Compound & Space group & Functional & Remark & Formation energy [eV/atom] \\
\hline
AuB2C2Li & #164 & PET-OMat-S (machine-learned potential) & doubtful: it includes the strain energy of another functional's geometry & 0.0 \\